DFT results

α-quartz silica, F_O–H_i center, charge -1, spin 1/2, about C1 symmetry, nucleus: F with 1 Si at 1.68 Å, part of the defect, 2.79 Å from the atom with the most spin / r2SCAN on HSE06 geometries (remark: this charge is never the stable one; in a test radical the isotropic part was over 25% off the all-electron value) / a_iso(¹⁹F) 56.1 MHz / ¹⁹F axial hyperfine parameter (A∥ − a_iso)/2 58.8 MHz
solid Zn2(C10H24N3O)2(Me)2 (C10H24N3O has SMILES CN(C)CC([O-])(CN(C)C)CN(C)C), molecular crystal, space group P21/c, 2 formula units per primitive cell / rev-vdW-DF2 / min. intermol. Zn-C dist. 4.14 angstrom
beta-gallium oxide, Mg_Ga, charge +1, spin 1, on the Ga site with 6 O at a mean 2.00 Å, about C1 symmetry, nucleus: Ga with 4 O at 1.81 to 1.90 Å, 4.58 Å from the atom with the most spin / r2SCAN on HSE06 geometries (remark: the isotropic part lacks core polarization; in a test radical the isotropic part was over 25% off the all-electron value) / A_iso(⁶⁹Ga) -29.6 MHz / ⁶⁹Ga anisotropic hyperfine parameter b (A∥ = a + 2b) -0.48 MHz
Si22C22O33H66 model of organosilicate glass (SiCOH) with a methyl-to-silicon ratio of 1, reaction Si-O + HF → Si-F + H-O of one molecule with one Si-O bond, at one 1.63 Å bond picked for a low transition state, with the attacked Si bonded to 3 O and 1 C, and the leaving O to 2 Si at an angle of 132° to the bond / r2SCAN+rVV10 (remark: the glass is a bond-switching model; the highest of 2 saddles; a higher saddle may lie on the way) / zero-point energy (ZPE) contribution to the transition state energy, referenced to the isolated molecule and the empty glass 0.02 eV
H at an interstitial site in amorphous In-Zn oxide (In:Zn = 1:2 at. ratio) / HISS (remark: a learned potential made the glass; not checked against measurements) / SD over samples of ε(+1/-1) (most stable site for each charge, hydride only at q = -1) 0.11 eV
reaction (EtCp)* → cyclo[C(CHCH3)CHCHCHCH]* + H* on Ni-terminated δ-Ni2Si(100) (axes b < a < c) / r2SCAN+rVV10//rev-vdW-DF2 (remark: not checked against measurements) / reaction energy relative to isolated adsorbed species, without coadsorbate interactions -0.08 eV
aqueous cleavage of the Ta-N bond of TaO(OH)2-NHTaO(OH)2 (a cluster model of the oxidised surface of a nitride of Ta) by HO2⁻ (keeping its O-O bond), 3 further explicit waters, etchant at 1 mol/L, a path on which the metal first binds the new group / LC-ωPBE-D3(BJ)/SMD//B3LYP-D4 (remark: this method missed its lab check; a lower path may exist; the metal has fewer neighbors than in many solids, so may react far more easily than its film; the metal may hold too few waters; ωB97M-V's barriers on metals are below measured ones; forms with a further bridge, which can be much lower, were left out) / Gibbs free energy of activation ΔG‡ at 25 °C for the greatest climb from the reactants or any previously reached minimum (whether or not on the path) 56.8 kJ/mol / decadic logarithm of the Eyring–Polanyi rate per bond in s⁻¹ at 25 °C with etchant at 1 mol dm⁻³ 2.8
bare, unpassivated amorphous Al2O3, surface Al atom (bonded to 4 O, and to Cl of the adsorbate; 1.0 Å below the adsorbate-free surface's top heavy atom) beside reacted TiCl4 (split into Cl3Ti (on Al and O) and Cl (on Al)), coverage 0.90 per nm² / r2SCAN ΔSCF on r2SCAN+rVV10 geometries (remark: its lab check passed, but had no case like this; one small patch, and a learned potential made the glass; other products may be lower) / Al 2p3/2 CLS relative to the substrate component 0.39 eV / initial-state contribution to the substrate-referenced aluminum 2p3/2 binding-energy shift 0.48 eV / final-state (screening) contribution to the Al 2p3/2 binding energy shift from the substrate line -0.09 eV
reaction Mo(PhEt)2* → Mo(cyclo[C(CHCH3)CHCHCHCHCH])(PhEt)* + H* on Mo(110) precovered with 9.1 O per nm², 1.75 nm² cell, PhEt: ethylbenzene / optB88-vdW//rev-vdW-DF2 (remark: the same calculation in rev-vdW-DF2 missed its lab check on clean surfaces' barriers; any barrier to entering the layer is left out) / E_TS relative to the gas-phase reactant -0.98 eV
HfF4(100) with one added HfF4 unit, reaction Hf* + 4 F* + SiI4(g) → HfF3I(g) + SiFI3(g) at the added Hf atom (originally bonded to 6 F), 1.52 nm² cell / r2SCAN+rVV10 (remark: this method missed its lab check on which materials etch) / overall reaction energy per removed atom 1.86 eV
bare Cu(100), ordered monolayer of the thiol C11H24OS (R-SH → RS* + ½ H2, R = 11-hydroxyundecyl), 5.26 molecules per nm², 2 per cell / optB88-vdW on rev-vdW-DF2 geometries (remark: this kind of calculation missed its lab check; without the metal adatoms that real thiolates bind; such changes were mostly too negative; noisy by about 0.05 eV) / WF shift vs. uncoated substrate -1.16 eV
O at the symmetric (20-21)[1-210] tilt GB in Ru (hcp), interstitial, 1.39 solute atoms per nm² / r2SCAN + Landauer transport (remark: this method missed its lab check on pure metals' clean boundaries; may not be converged) / excess specific resistance relative to the clean boundary 0.058 fΩ m² / resistance-area product 0.524 fΩ m² / 1 − T̄ (T̄ = mean electron transmission probability) 44.1 % / ballistic Landauer conductance per unit area 0.8401 ×10¹⁵ S/m²